Simulation summary

- monoclinic TiZrO₄ (P2₁/m, no. 11): GGA-PBE cell length a 5.369 angstrom, b-axis lattice constant 3.460 angstrom, length of lattice vector c 7.413 angstrom, density 5.027 g/cc, nearest-neighbor distance averaged over all atoms 1.977 angstrom, ∠(a, c) of the conventional cell 103.0 degrees; vs experiment: TiZrO4 (orthorhombic, Pbcn): density = 5.15 g/cm³ (theoretical density from unit cell)
- VO₂(R), -1% strain applied along the [001] axis: GGA-PBEsol cell length a 4.552 angstrom, length of lattice vector c 2.779 angstrom, density 4.784 g/cc, nearest-neighbor distance averaged over all atoms 1.902 angstrom, smallest first-neighbour distance of oxygen 1.902 angstrom, longest center-to-vertex distance in the O coordination polyhedron 1.920 angstrom; vs experiment: unstrained VO2 (rutile, P42/mnm): a = 4.555, c = 2.851 Å (metallic phase, above 340 K), density = 4.67 g/cm³
- rhombohedral NbTaLi₂O₆ (R3, no. 146), (0001) in-plane biaxial strain of +1.6%: r²SCAN cell length a 5.215 angstrom, length of lattice vector c 13.72 angstrom, density 5.916 g/cc, nearest-neighbor distance averaged over all atoms 1.940 angstrom, smallest first-neighbour distance of oxygen 1.898 angstrom, longest center-to-vertex distance in the O coordination polyhedron 2.292 angstrom
- orthorhombic Bi₂HfSrSb₂ (Aem2, no. 39), (100) in-plane biaxial strain of -1.5%: GGA-PBEsol cell length a 18.92 angstrom, b-axis lattice constant 6.104 angstrom, length of lattice vector c 5.982 angstrom, density 8.918 g/cc, nearest-neighbor distance averaged over all atoms 3.029 angstrom, smallest first-neighbour distance of strontium 3.343 angstrom
- orthorhombic NiLu₂Si₃ (Pnnm, no. 58): GGA-PBE cell length a 10.27 angstrom, b-axis lattice constant 10.29 angstrom, length of lattice vector c 3.932 angstrom
- trigonal Mg₃S₂Se (P3m1, no. 156), at 3 GPa: GGA-PBEsol cell length a 3.992 angstrom, length of lattice vector c 9.798 angstrom, density 2.653 g/cc, nearest-neighbor distance averaged over all atoms 2.425 angstrom, average Mg-site bond length (4 nearest neighbors) 2.447 angstrom
- Si7C4Ge3 (Cm), +3% uniaxial strain along [001]: GGA-PBE cell length a 24.99 angstrom, b-axis lattice constant 3.325 angstrom, length of lattice vector c 5.021 angstrom, density 3.756 g/cc, nearest-neighbor distance averaged over all atoms 2.028 angstrom, smallest first-neighbour distance of silicon 1.906 angstrom
- trigonal PtS₂ (P3̄m1, no. 164), (0001) in-plane biaxial strain of +2%: PBE+D3(BJ) cell length a 3.650 angstrom, length of lattice vector c 4.531 angstrom, density 8.230 g/cc, nearest-neighbor distance averaged over all atoms 2.409 angstrom, smallest first-neighbour distance of platinum 2.409 angstrom, longest center-to-vertex distance in the Pt coordination polyhedron 2.409 angstrom; vs experiment: unstrained PtS2 (CdI2 type, P-3m1): a = 3.544, c = 5.029 Å; unstrained PtS2 (hexagonal, P-3m1): density = 7.85 g/cm³ (298 K)
- hexagonal LiB (P6₃/mmc, no. 194): GGA-PBEsol cell length a 4.007 angstrom, length of lattice vector c 3.109 angstrom, density 1.363 g/cc, nearest-neighbor distance averaged over all atoms 1.934 angstrom, smallest first-neighbour distance of lithium 2.314 angstrom, longest center-to-vertex distance in the Li coordination polyhedron 2.314 angstrom
- orthorhombic TaCrO₄ (Cmmm, no. 65): GGA-PBE cell length a 6.519 angstrom, b-axis lattice constant 6.640 angstrom, length of lattice vector c 3.074 angstrom, density 7.411 g/cc, nearest-neighbor distance averaged over all atoms 1.996 angstrom, smallest first-neighbour distance of tantalum 1.985 angstrom
- hexagonal MoPI (P6̄m2, no. 187), at 1 GPa: rev-vdW-DF2 cell length a 3.381 angstrom, length of lattice vector c 12.31 angstrom, density 6.915 g/cc, nearest-neighbor distance averaged over all atoms 2.617 angstrom, smallest first-neighbour distance of iodine 2.797 angstrom, longest center-to-vertex distance in the I coordination polyhedron 2.797 angstrom
- tetragonal GaMn₃N (P4/mmm, no. 123), (001) in-plane biaxial strain of -3%: GGA-PBEsol (remark: not the ground state) cell length a 3.633 angstrom, length of lattice vector c 3.786 angstrom, density 8.260 g/cc, nearest-neighbor distance averaged over all atoms 1.982 angstrom, smallest first-neighbour distance of gallium 2.569 angstrom, longest center-to-vertex distance in the Ga coordination polyhedron 2.624 angstrom
- rhombohedral Sn₂Si₃C₄Ge (R3m, no. 160): rev-vdW-DF2 cell length a 3.187 angstrom, length of lattice vector c 50.13 angstrom, density 4.999 g/cc, nearest-neighbor distance averaged over all atoms 2.023 angstrom
- FeAgSi2 (Pmn21), at 6 GPa: GGA-PBEsol cell length a 3.104 angstrom, b-axis lattice constant 5.559 angstrom, length of lattice vector c 6.152 angstrom, density 6.880 g/cc, nearest-neighbor distance averaged over all atoms 2.325 angstrom
- rock-salt TiN (Fm-3m), at 3 GPa: GGA-PBEsol cell length a 4.191 angstrom, density 5.583 g/cc, nearest-neighbor distance averaged over all atoms 2.095 angstrom, smallest first-neighbour distance of nitrogen 2.095 angstrom, longest center-to-vertex distance in the N coordination polyhedron 2.095 angstrom, ΔV/V -0.966 %; vs experiment: TiN (Fm-3m) at ambient pressure: a = 4.23 Å; TiN (cubic (fcc), Fm-3m) at ambient pressure: density = 5.4 g/cm³
- monoclinic Ag₂Co₂MnMg (P2₁/m, no. 11), -1.5% strain applied along the [001] axis: GGA-PBEsol cell length a 5.290 angstrom, b-axis lattice constant 4.012 angstrom, length of lattice vector c 7.929 angstrom, density 8.253 g/cc, nearest-neighbor distance averaged over all atoms 2.467 angstrom, smallest first-neighbour distance of magnesium 2.550 angstrom